At the ωB97X-D3(BJ) level, gaseous ZnH(OMe) (name: hydrido(methoxo)zinc) shows a zero-point energy of 1.301 eV, a lowest harmonic wavenumber of 64 cm-1 and a highest harmonic wavenumber of 3077 cm-1. According to ωB97X-D3(BJ), gaseous SeH(SMe)⁺ (doublet, cation of: hydrido(methanethiolato)selenium) has a zero-point energy of 1.292 eV, a lowest harmonic wavenumber of 106 cm-1 and a highest harmonic wavenumber of 3191 cm-1. At the ωB97X-D3(BJ) level, gaseous Ru(C4H6)(CO)2 (name: (butadiene)dicarbonylruthenium) shows a zero-point energy of 2.891 eV. At the ωB97X-D3(BJ) level, gaseous CuBr (name: copper monobromide) shows a zero-point energy of 0.019 eV and a harmonic wavenumber of 305 cm-1. At the ωB97X-D3(BJ) level, gaseous GaF3(thf) (name: trifluoro(tetrahydrofuran)gallium) shows a zero-point energy of 3.449 eV. At the ωB97X-D3(BJ) level, gaseous IrS2 (name: iridium disulfide) shows a zero-point energy of 0.077 eV. At the ωB97X-D3(BJ) level, gaseous SnMe3(NCO)⁺ (doublet, cation of: (isocyanato)trimethyltin) shows a zero-point energy of 3.264 eV. At the ωB97X-D3(BJ) level, gaseous ZrF4(SMe2)⁺ (doublet, in loosely held pieces, cation of: (dimethyl sulfide)tetrafluorozirconium) shows a zero-point energy of 2.287 eV. According to ωB97X-D3(BJ), gaseous CrO2Br2⁺ (doublet, rearranged, cation of: dibromodioxochromium) has a zero-point energy of 0.242 eV, a lowest harmonic wavenumber of 58 cm-1 and a highest harmonic wavenumber of 1204 cm-1. According to ωB97X-D3(BJ), gaseous CoCl2(OH2) (name: aquadichlorocobalt) has a zero-point energy of 0.738 eV, a lowest harmonic wavenumber of 67 cm-1 and a highest harmonic wavenumber of 3916 cm-1. According to ωB97X-D3(BJ), gaseous SiH3OO⁺ (triplet, cation of: silylperoxyl radical) (remark: the ion is at best metastable) has a zero-point energy of 0.821 eV, a lowest harmonic wavenumber of 54 cm-1 and a highest harmonic wavenumber of 2389 cm-1. According to ωB97X-D3(BJ), gaseous In(CF3)⁻ (doublet, anion of: (trifluoromethyl)indium) has a zero-point energy of 0.313 eV, a lowest harmonic wavenumber of 113 cm-1 and a highest harmonic wavenumber of 1107 cm-1. At the ωB97X-D3(BJ) level, gaseous V(NH2)3⁻ (quartet, anion of: triamidovanadium) shows a zero-point energy of 1.937 eV. According to ωB97X-D3(BJ), gaseous InMe(CF3)⁺ (singlet, cation of: methyl(trifluoromethyl)indium) has a zero-point energy of 1.359 eV. At the ωB97X-D3(BJ) level, gaseous Si(OMe)2(OiPr)⁻ (singlet, anion of: isopropoxodimethoxosilicon) shows a zero-point energy of 4.970 eV. At the ωB97X-D3(BJ) level, gaseous ZnCl2(AsH3)⁺ (doublet, in loosely held pieces, cation of: (arsine)dichlorozinc) (remark: DFT may falsely share the charge between the ion's pieces) shows a zero-point energy of 0.718 eV, a lowest harmonic wavenumber of 27 cm-1 and a highest harmonic wavenumber of 2404 cm-1.